With HSE06, we obtain for NaOsAsO6 (space group C2) a sizes of the largest moments within atomic spheres (Os) of 0.80 μB and a sizes of the largest moments within atomic spheres (O) of 0.11 μB.

Calculations on WAm₆O₁₂ (space group R3̄) with r2SCAN yield an energy above hull of 0.0 meV/atom, a cohesive energy of 6.06 eV/atom, a density of 10.9 g/cm³ and a formation energy with spin-orbit coupling of -3.172 eV/atom.

Calculations on GaPtMgCa (space group Cmc2₁) with r2SCAN yield a permittivity at 633 nm (ε1) of -9.9 and a permittivity at 633 nm (ε2) of 11.

Calculations on rock-salt thorium monoarsenide with r2SCAN+rVV10 yield a reflectance (450 nm) of 28 %, a reflectance (550 nm) of 20 %, a reflectance (633 nm) of 19 % and a reflectance (650 nm) of 19 %.

With r2SCAN+rVV10, we obtain for ZnMgSe₂ (space group P3m1) a bulk modulus of 58 GPa.

Calculations on Cu₃La₂Si₃ (space group Amm2) with r2SCAN yield a bulk modulus of 100 GPa.

With r2SCAN, we obtain for SnVNb₁₄ (space group P4/mmm) a states at Fermi level with spin-orbit coupling of 1.12 per eV per atom.

With HSE06, we obtain for C₁₀H₆N₂S₃ (space group P2₁) a calculated least direct gap of 3.13 eV and a calculated band gap with spin-orbit coupling of 2.61 eV.

With r2SCAN+rVV10, we obtain for PuCdCsS₃ (space group Cmcm) an electron density of states mass of 4.2 m_e, an effective density of conduction states at 300 K of 2.2e+20 per cm³, a distance to the next conduction band of its spin of 0.10 eV, a distance to the conduction bottom of the other spin of 1.05 eV, a hole mass of 4.3 m_e and a hole density of states mass of 3.4 m_e.

Calculations on Ti6IrPd (space group I4/mmm) with r2SCAN yield an electrons per atom (filled shells, Ti 3d) of 2.9, a band centre from the Fermi level (filled shells, Ti 3d) of -1.33 eV, an electrons per atom (filled shells, Ir 5d) of 8.0, a band centre from the Fermi level (filled shells, Ir 5d) of -3.46 eV, an electrons per atom (filled shells, Pd 4d) of 9.2 and a band centre from the Fermi level (filled shells, Pd 4d) of -4.15 eV.

Calculations on Pt₅PdNi₄ (space group Pmmm) with r2SCAN yield an energy of formation of -0.11 eV per atom.

With r2SCAN, we obtain for AlLi₄KO₄ (space group P2₁/c) an electron density of states mass of 0.56 m_e, an effective density of conduction states at 300 K of 1e+19 per cm³, a distance to the next conduction band of 0.48 eV, a hole mass of 6.6 m_e, a hole density of states mass of 6.2 m_e and an effective density of valence states at 300 K of 3.9e+20 per cm³.